Computed values

| compound | system | method | remark | total kinetic energy of the slab atoms after 162.3 fs [eV] | total kinetic energy of the slab atoms after 246.3 fs [eV] |
|---|---|---|---|---|---|
| bare W(110) slab | one impact of a neutral 15 eV Ar atom, 0° off-normal, 0 K slab, initial line of flight 0.87 Å from W in the top layer and 0.84 Å from W at z = 2.1 Å, depth z positive into the slab from the outermost host atom | r2SCAN molecular dynamics | one trajectory, not a mean | 2.11 | 2.41 |